{"formula": "Mg2CdZn2Se5", "sg": "Imm2", "case": "(110) slab", "xc": "r2SCAN meta-GGA", "surface formation energy [J m⁻²]": 0.63}